Simulation summary

formula & symmetry & system & method & remark & result \\
\hline
Pb3Ti2SnO9 & P4mm & neutral H interstitial, 30-atom cell & r²SCAN & - & largest shift of a host atom 0.122 Å \\
MoW3S8 & - & ultrathin sheet & GGA-PBEsol & - & calculated band gap 1.84 eV \\
trigonal Ti2MoWFe8 & P3m1 & - & GGA-PBEsol & doubtful & volume 11.7 Å³/atom \\
orthorhombic Fe7Co5Ni2 & Cmmm & - & MACE-MPA-0 (machine-learned potential) & - & formation energy -0.02 eV/atom \\
monoclinic Mo2SSe3 & P21/m & - & GLLB-SC & - & hole mass (harmonic mean over directions) 0.927 m_e \\
LiNbO3 & - & (0001) film, about 9 Å thick, with K for the outermost Li & PW91 & - & ionization potential 2.75 eV \\
orthorhombic TaMo2N3 & Pmm2 & niobium at the tantalum position (NbTa), with 25% niobium & SCAN & - & density of states within about 0.4 eV of the Fermi level 0.419 states/eV per atom \\
trigonal Zn3S2Se & P3m1 & - & RPBE & - & calculated widest gap near the Fermi level 1.780 eV; calculated gap between filled and empty levels 1.780 eV \\